Computed values

Compound & System & Functional & Mean bond length from Y to the ligand's carboxyl O [Å] & Mean bond length from Y to the ligand's alcohol OH [Å] & Mean bond length from Y to water [Å] & Number of hydrogen bonds donated to the outer waters & Number of hydrogen bonds accepted from the outer waters \\
\hline
[Y(C6H6O7)(H2O)5]⁺ in aqueous solution & square antiprismatic, singlet, ligand bound by 1 alcohol OH and 2 carboxyl O, protonated at carboxyl O and coordinated alcohol O; ligand, in any protonation state: citrate & B3LYP-D4/C-PCM with 12 explicit outer waters & 2.322 & 2.372 & 2.426 & 11 & 6 \\